## Ag3CaGa2 [Cmmm], biaxially strained by +1% in the (001) plane
PBEsol results
frequency of the lowest Γ-point optical mode (negative values denote imaginary frequencies): 48.54 cm-1